Simulation summary

| compound | symmetry | method | result |
|---|---|---|---|
| K₄FeP₂S₈ | P-1, #2 | DFT-HSE06 | theoretical Eg^dir 3.47 eV |
| TlGeICl2 | Cm | r2SCAN+rVV10 shifted to the HSE06 gap | theoretical absorption onset energy minus bandgap 0.02 eV; direct optical absorption onset E_onset at 10 μm⁻¹ 2.08 eV; photovoltaic efficiency limit of a 0.5 μm film from direct optical transitions 32.4 % |